First-principles data

At the DFT-PBEsol level, VNbSe4 (Cmmm, orthorhombic) (biaxial ε∥ = -2%, (001) plane) shows a net spin moment of 0.08 μB/atom.
According to PBE+D3, CsKPb2Br6 (P4/mmm, tetragonal) (remark: doubtful: it includes the strain energy of another functional's geometry) has an enthalpy of formation of -1.48 eV/atom.
At the DFT-PBEsol level, Al2SbAs (R3m) shows an enthalpy of formation of -0.24 eV/atom.
According to PBE+D3(BJ), ZrTe2 (P-3m1, trigonal) has a lattice constant a of 3.876 Å, a lattice parameter c of 6.541 Å, a ρ of 6.762 g/cm³ and an average nearest-neighbor distance ⟨dNN⟩ of 2.887 Å. In experiments on it, a = 3.95 Å (CdI2 type) and the density is 6.38 g/cm³.
At the DFT-r2SCAN level, Mn2Cr3O8 (P6_3mc, hexagonal) shows a largest on-site spin moment of 4.310 μ_B.
According to PET-OMat-S (machine-learned potential), ScHfNi4 (F-43m, cubic) (remark: without LO-TO splitting) has a top zone-centre optical mode of 341 cm⁻¹.
At the DFT-PBE level, Cs2LiScCl6 (Fm-3m, cubic) (at p = 4 GPa) shows a computed energy gap of 3.81 eV.
According to DFT-PBEsol, WC (Cmcm, orthorhombic) has an enthalpy of formation of 0.32 eV/atom. In the lab, WC (simple hexagonal metal sublattice, P-6m2) shows a formation enthalpy of -41 kJ/mol (298 K).
At the DFT (LDA) level, Hf2ZrTiO8 (Pmm2, orthorhombic) (at p = 15 GPa) shows a computed Eg (direct) of 2.315 eV.
According to PET-OMat-S (machine-learned potential), Ti5MoC6 (C2/m, monoclinic) (remark: without LO-TO splitting) has a top zone-centre optical mode of 711 cm⁻¹.
According to DFT-r2SCAN, Pb2BiTaO6 (Amm2, orthorhombic) has an electron band mass of 0.56 mₑ.
According to SevenNet-l3i5+D3(BJ) (machine-learned potential), WSnS4 (P-6m2, hexagonal) has a wavenumber of the lowest-lying optical phonon at the Brillouin zone centre (negative if imaginary) of 27.87 cm⁻¹.